Calculated properties

Calculations on Cs2Ag2IBr3 (Pmma) with PET-MAD corrected by r²SCAN+rVV10, by classical dynamics yield an activation energy of silver self-diffusion in the defect-free crystal from molecular dynamics with a DFT-corrected interatomic potential of 0.12 eV, a log₁₀ D*_Ag (600 K, perfect crystal, value or upper limit) of -4.78 log₁₀ of cm²/s and a log₁₀ Ag-ion conductivity (or upper bound) of the defect-free crystal at 600 K from MD with a DFT-corrected potential of -0.28 S/cm.